Q: What does SCAN give for a neutral missing O atom (v$_{O}$) (next to 2 Nb and 1 Ta) in NbTaO$_5$ (Pm, #6) (28-atom cell, from the pure elements) (remark: doubtful: it includes the strain energy of another functional's geometry)?
A: The formation energy is 5.8 eV.

Q: What does HSE03 give for the (100) surface of Sc3InN4 (I4/mmm) (6.8 Å film)?
A: The electron affinity is 2.3 eV.

Task: estimate the LDA result for N replacing O (N$_{O}$) (site 1 of 3) in CoMg$_4$O$_5$ (R-3m, #166) (20% N) (remark: doubtful: the average over energy may be far from the value at the Fermi level itself, and can even change the other way).
Answer: density of states within about 0.4 eV of the Fermi level 0.019 states/eV per atom

Task: estimate the PBE result for ordered Zr$_{0.5}$Ti$_{0.5}$O$_2$ (010) (P2$_1$2$_1$2, #18) (5.1 Å film).
Answer: electron affinity 3.8 eV

Q: What does WC give for TaVC$_2$ (P-6, #174)?
A: The density of states within about 0.4 eV of the Fermi level is 0.506 states/eV per atom.

Q: What does LDA give for BiPb (Fm-3m, #225) (remark: doubtful: it includes the strain energy of another functional's geometry)?
A: The formation energy is 0.1 eV/atom.

Task: estimate the PBEsol result for TiSi (010) (Cmmm, #65) (8.3 Å film).
Answer: surface energy 1.4 J/m2

Task: estimate the PBE result for PdK$_2$Br$_3$Cl (Amm2, #38) (remark: doubtful: it includes the strain energy of another functional's geometry).
Answer: energy of mixing from K2PdCl4 and K2PdBr4 in the P4/mmm structure 1.010 meV/atom